DFT results

With MACE-MPA-0 (machine-learned potential), we obtain for BiGaFeMn (Pmn21, no. 31) a cell volume per atom of 17 Å^3/atom. Calculations on MnP-type nickel germanide (001) (11.5 Å slab) with DFT (PBE) yield an average DOS within approximately ±0.2 eV of the Fermi level of 0.455 states/eV per atom. Calculations on In2CS (11-20) (P3m1, no. 156) (7.6 Å slab) with HSE03 yield a calculated smallest direct gap of 1.055 eV. With PET-OMat-S (machine-learned potential), we obtain for Si3Ge5 (P-43m, no. 215) a cell volume per atom of 22 Å^3/atom. Calculations on MoFeSi2 (100) (P21, no. 4) (9.3 Å slab) with DFT (PBEsol) yield a total magnetic moment per atom of 0.3 Bohr magnetons per atom. With DFT-LDA, we obtain for substitutional H on the O site (site 1 of 3) in Sn3GeO8 (Immm, no. 71) (1-in-16 replacement) (remark: doubtful: it includes the strain energy of another functional's geometry) a ΔE_sub of 4.6 eV. Calculations on a neutral Mg monovacancy in ZnCdMgO3 (Cm, no. 8) (+1% biaxial strain in the (11-20) plane, 24-atom supercell) with DFT (PBEsol) yield a calculated largest spacing between adjacent energy levels near the Fermi level of 0.904 eV and a calculated E_LUMO − E_HOMO of 0.000 eV. Calculations on substitutional Ga on the Si site in AlY2Si2 (Immm, no. 71) (16.7% Ga substitution) with r2SCAN meta-GGA yield an average DOS within approximately ±0.4 eV of the Fermi level of 0.466 states/eV per atom.